Within r²SCAN, SrMg6Au4 (space group P-6m2) is found to have a states at Fermi level with spin-orbit coupling of 0.44 per eV per atom. Within r²SCAN, CaCoSn3 (space group I4mm) is found to have a states at Fermi level with spin-orbit coupling of 0.44 per eV per atom. Within r²SCAN, La2PdAu3Sn2 (space group P3m1) is found to have a states at Fermi level with spin-orbit coupling of 0.65 per eV per atom. Within r²SCAN, YPt7 (space group Fm-3m) is found to have a states at Fermi level with spin-orbit coupling of 0.99 per eV per atom and a cohesive energy with spin-orbit coupling of 5.49 eV/atom. SrZrPt2Zn2 (space group P-3m1) was studied in r²SCAN, where its states at Fermi level with spin-orbit coupling equals 0.66 per eV per atom. Na5Au3 (space group I4/mcm) was studied in r²SCAN, where its states at Fermi level with spin-orbit coupling equals 0.30 per eV per atom. Within r²SCAN+rVV10, Sn2TaS2 (space group P63/mmc) is found to have a states at Fermi level with spin-orbit coupling of 0.44 per eV per atom. Within r²SCAN, Mg3FePt4 (space group P4/mmm) is found to have a states at Fermi level with spin-orbit coupling of 0.30 per eV per atom and a cohesive energy with spin-orbit coupling of 4.51 eV/atom. Within r²SCAN, Sc2PtAu (space group P4/mmm) is found to have a states at Fermi level with spin-orbit coupling of 0.55 per eV per atom. Within r²SCAN, NaZn4Sb3 (space group P63/mmc) is found to have a states at Fermi level with spin-orbit coupling of 0.03 per eV per atom. NiZr2Te4 (space group Cm) was studied in r²SCAN+rVV10, where its states at Fermi level with spin-orbit coupling equals 0.14 per eV per atom. Within r²SCAN, LaPt5Ga2 (space group Immm) is found to have a states at Fermi level with spin-orbit coupling of 0.42 per eV per atom.